HSE06 predicts that an Au_{Si} center in 4H-SiC (4H polytype, charge +1, spin 1, on the hexagonal site of Si, about Cs symmetry, nucleus: C with 3 Si at 1.86 Å and 1 Au at 2.14 Å, with the most spin) (remark: the ground state is unsure) has a smallest-magnitude principal value of the ¹³C hyperfine tensor of 3.24 MHz, a ¹³C hyperfine principal value A_2 (intermediate in magnitude) of 6.77 MHz, a largest-magnitude principal value of the ¹³C hyperfine tensor of 56.8 MHz and a part of the ¹³C hyperfine constant a_iso due to core-electron spin polarization of -21.4 MHz.